First-principles data

We ran PBE+D3(BJ) on a sheet of TaS2 (two layers, turned 180°, S over Ta) and found that its work function Φ is 6.0 eV.